Simulation summary

formula & symmetry & case & functional & remark & result \\
\hline
Si(001)-(2×1):H with one P atom in the nearest like top-layer position not directly bonded to the reaction site, which is itself not part of the H coverage & - & reaction SiHCl3(g) → SiHCl2* + Cl* (dissociative adsorption) at the two atoms of one dimer (bare Si and bare Si), hydrogen-free phosphorus atom, 2.36 nm² lateral cell & r2SCAN+rVV10 & - & zero-point correction to the activation barrier (from the adsorbed state) -0.01 eV; zero-point correction to the transition-state energy (relative to the separated reactants) 0.00 eV; zero-point correction to the adsorption energy before reaction 0.01 eV; zero-point correction to the reaction energy (from the separated reactants to the product) 0.02 eV \\
MgNiGe & Pnma, No. 62 & - & DFT (r2SCAN) & not checked against measurements & ballistic conductance per area (across the (001) plane) 0.495 ×10¹⁵ S/m²; ballistic conductance per area (across the (100) plane) 0.410 ×10¹⁵ S/m²; ballistic conductance per area (across the (010) plane) 0.658 ×10¹⁵ S/m²; ballistic conductance per area (across the (110) plane) 0.599 ×10¹⁵ S/m²; ballistic conductance per area (across the (101) plane) 0.473 ×10¹⁵ S/m²; ballistic conductance per area (across the (011) plane) 0.639 ×10¹⁵ S/m² \\
wurtzite ZnO alloyed with Li and Y at 4.17% and 4.17% of the cation sites, respectively & - & fully relaxed Zn$_{44}$Li$_2$Y$_2$O$_{48}$ supercell, one special quasi-random structure & r2SCAN+rVV10 & - & effective coordination number of O 4.0; mean bond length of O 1.974 Å \\
InGaZnO$_4$ (amorphous, low density, 5.53 g/cm³) & - & O atom (bonded to 2 In and 1 Ga; to 2 In and 2 Ga without the defect; 2.48 Å from the defect) at an O vacancy (charge +2; the missing O was bonded to 2 In and 1 Zn; nearest metals In at 2.2 Å, In at 2.4 Å, Zn at 2.6 Å, Zn at 3.7 Å and Zn at 3.7 Å) & DFT (r2SCAN) & not checked against measurements; a learned potential made the glass; without the cell's charged background, about 0.2 eV higher per unit of positive charge; with the core hole its sign may differ & initial-state O 1s binding-energy shift (relative to its element's mean in the defect-free film) -0.19 eV; initial-state O 1s binding-energy shift (relative to the same atom without the defect) -0.16 eV \\